[LDA] Mo2S2SeTe [P3m1], -1.2% biaxial strain in the (0001) plane: harmonic mean of the directional hole effective masses = 0.835 mₑ, energy relative to the unstrained structure = 4.497 meV per atom, mean in-plane stress (negative in compression) = -3.106 GPa
[PBEsol] HfSn2SiO8 [Cmmm], -1.5% biaxial strain in the (001) plane (remark: without LO-TO splitting): maximum zone-center phonon frequency (no LO-TO splitting) = 832 cm⁻¹
[PBEsol] Mn-Ag-Zn compound Mn3AgZn4 [Cmmm]: theoretical density = 8.248 g/cc, mean distance to the closest neighbouring atom = 2.600 Å, cell parameter a = 7.176 Å, lattice constant b = 7.826 Å, c-axis length = 3.830 Å, Ag-site bond length averaged over the 12 nearest neighbours = 2.698 Å
[PET-OMAD-S (machine-learned potential)] Cd2ZnSeTe2 [P3m1] (remark: without LO-TO splitting): maximum zone-center phonon frequency (no LO-TO splitting) = 216 cm⁻¹
[TPSS] LaBiAl2O6 [I-42m]: calculated lowest direct band-gap energy E_dir = 2.728 eV
[MS2] SiSn [P-3m1]: near-Fermi-level density of states (DOS, window half-width ≈ 0.2 eV) = 0.248 states/eV per atom
[r2SCAN] tausonite (SrTiO3): calculated bandgap energy = 2.3 eV; vs experiment: band gap = 3.25 eV (cubic perovskite)
[PBE] sodium iron arsenide NaFeAs [P4/nmm], +2% uniaxial strain along [001], other dimensions held (remark: doubtful): near-Fermi-level density of states (DOS, window half-width ≈ 0.2 eV) = 0.509 states/eV per atom, energy relative to the unstrained structure = 0.799 meV per atom, uniaxial stress (tension positive) = 0.923 GPa
[r2SCAN] ruthenium silicide Ru2Si [P63/mmc], at 6 GPa: near-Fermi-level density of states (DOS, window half-width ≈ 0.2 eV) = 1.237 states/eV per atom
[PBE] alpha-Mg, -1% biaxial strain in the (0001) plane: calculated bandgap energy = 0.0 eV; vs experiment: unstrained Mg (hex, P63/mmc): band gap = 0 eV (a metal, no gap)
[revPBE] scandium indium gallium nitride Sc2In2GaN5 [R3m]: calculated bandgap energy = 1.1 eV
[PBE] calcium osmium selenide CaOsSe3 [I4/mcm]: calculated bandgap energy = 0.0 eV
[PBE] Co4Al3Fe [P4/mmm], +3% biaxial strain in the (100) plane: average volume per atom = 12 Å³ per atom
[PBE] Co-Fe compound Co3Fe [P4/mmm] (remark: not the ground state): formation energy from the elements = 0.1 eV per atom
[LDA] Ge2Si4C [Cm], -2% biaxial strain in the (010) plane: average volume per atom = 17 Å³ per atom
[PW91] barium manganese molybdenum oxide Ba2MnMoO6 [Fm-3m], +4.5% biaxial strain in the (001) plane: calculated bandgap energy = 0.0 eV
[PBEsol] Mn-Fe-Pd-Ni compound MnFePd3Ni3 [P-4m2], +1% biaxial strain in the (001) plane: out-of-plane strain normal to (001) = -1.156 %
[PBEsol] mercury zinc telluride HgZnTe2 [R-3m]: theoretical density = 8.719 g/cc, mean distance to the closest neighbouring atom = 2.872 Å, cell parameter a = 4.111 Å, c-axis length = 20.34 Å, Hg-site bond length averaged over the 6 nearest neighbours = 3.017 Å
[RPBE] tungsten molybdenum telluride WMoTe4, 2D slab, -0.8% biaxial strain in its plane: valence band maximum below the vacuum level = 4.7 eV
[PBE] layered LiNiO2 [R-3m]: average volume per atom = 9 Å³ per atom
[RPBE] hafnium tantalum molybdenum carbide Hf2Ta3MoC6 [Cm] (remark: doubtful: it includes the strain energy of another functional's geometry): formation energy from the elements = -0.6 eV per atom
[Tersoff (force field)] Ge3Si [Pmn21], -0.75% uniaxial strain along [001]: energy relative to the unstrained structure = 0.573 meV per atom, uniaxial stress (tension positive) = -1.101 GPa
[vdW-DF-cx] Bi2O2Te [I4/mmm]: calculated bandgap energy = 0.0 eV
[MEAM (force field)] fluorite-type PtAl2 [Fm-3m], +2% biaxial strain in the (001) plane, other dimensions held: energy relative to the unstrained structure = 9.762 meV per atom, mean in-plane stress (negative in compression) = 4.245 GPa